crystal & symmetry & case & functional & formation enthalpy [eV] \\
\hline
Sc2Ti2Sn2O & I4/mmm & neutral N interstitial, 35-atom cell, from the pure elements & MACE-MPA-0 (machine-learned potential) & -1.58 \\